Computed values

Formula  Space group  Case  Method  Result
Mg3Cu3As4  P-43m  +1% equibiaxial strain in (001)  revPBE+D3(BJ)  DOS within ~0.2 eV of EF 0.510 states/eV per atom
InIr  Pm-3m  -  PBEsol  DOS within ~0.2 eV of EF 0.597 states/eV per atom; Fermi-surface average of vF 3.179 10⁵ m/s